According to transition-state theory on HSE06-D3(BJ)//r2SCAN+rVV10, the reaction [C2H3O2]* + MoO2Cl2 → Cl* + [C2H3O2]MoO2Cl at a full inhibitor layer of acetic acid (bound by AcOH + OH* → C2H3O2* + H2O; 3.4 per nm²), less one molecule per cell, on amorphous SiO2 surface with an OH density of 4.1 nm⁻² (1.45 nm² periodic slab, gas held at 10 Pa) (remark: not checked against measurements; one patch of a glass that a learned potential made; the slab has a lower form; with estimated vibrations) has a log10(r_net / s⁻¹) per site at 250 °C, competing reactions neglected of -7.1, a log10(r_net / s⁻¹) per site at 400 °C, competing reactions neglected of -5.6 and a log10(r_net / s⁻¹) per site at 550 °C, competing reactions neglected of -4.7.